{"formula": "Ba2TiTa2O6(BO3)2", "sg": "R-3", "xc": "r2SCANh", "static permittivity": 16.4}
{"formula": "MoW2Gd2O12", "sg": "P212121", "xc": "hybrid DFT (HSE06)", "static permittivity": 6.3}
{"formula": "Ba2SiO3CN2", "sg": "P-62m", "xc": "PBE0", "static permittivity": 8.3}
{"formula": "PdNa2C4", "sg": "C2/m", "xc": "hybrid DFT (HSE06)", "static permittivity": 8.0}